r2SCAN+rVV10 run on (101)-oriented alpha-cristobalite SiO₂ with 4.9 Q3 Si-OH surface sites per nm², band of the bend of HfH bonded to five C, N and O (mixed with the torsion of OH bonded to Si; one mode per cell) at the reacting site after the step O-Hf(C5H5)(NMe2)2* → O-HfH(C5H5)(NMe2)* + MeN=CH2 (earlier: HfCp(NMe2)3 binds at O-H and loses NMe2 as HNMe2), 1.6 nm² surface cell (remark: not checked against measurements; the product may have lower forms) finished: IIR per cell (E ⊥ surface) = 40 km/mol
r2SCAN+rVV10 run on (2×1)-reconstructed Si(100) surface with each dimer capped by one NH₂ and one H and all NH₂ on the same side of the row, band of the rock of NH2 bonded to Hf and Si (one mode per cell) at the reacting site after the step N-H* + HfCl4 → N-HfCl3* + HCl, 1.2 nm² surface cell (remark: not checked against measurements; this method's intensities are noisy on Si and Ge, and weak ones by twofold or more; the product may have lower forms) finished: IIR per cell (E ⊥ surface) = 0.4 km/mol
r2SCAN+rVV10 run on β-Si3N4(0001) with 6.0 NH2 and 6.0 NH per nm², band of the rock of NH2 bonded to Si (one mode per cell) at the reacting site after the step N-HfCl3* + NH3 → N-HfCl2(NH2)* + HCl (earlier: HfCl4 binds at N-H and loses Cl as HCl), 1.5 nm² cell (remark: not checked against measurements; the product may have lower forms; less sure, as it couples to atoms that were held) finished: IIR per cell (E ⊥ surface) = 15 km/mol
r2SCAN+rVV10 run on clean Ru(0001), band of the antisymmetric B-Cl stretch of Cl bonded to B and Ru (mixed with the Ru-B stretch of B bonded to two Cl and three Ru; one mode per cell) at the reacting site after the step BCl3 → BCl2* + Cl*, 1.0 nm² surface cell (remark: not checked against measurements; the product may have lower forms) finished: IIR per cell (E ⊥ surface) = 10 km/mol